DFT results

InGaPAs (Cm), -2.25% equibiaxial strain in (001), other strain components zero by PBE -> mean distance to the nearest neighbour 2.434 Å, shortest distance from As to its first shell of neighbours 2.431 Å, longest distance from As to its first shell of neighbours 2.610 Å
Ba3AsPO8 (R3m), +4.5% [0001] uniaxial strain, lateral dimensions fixed by r²SCAN -> mean distance to the nearest neighbour 1.884 Å, shortest distance from O to its first shell of neighbours 1.544 Å, longest distance from O to its first shell of neighbours 1.708 Å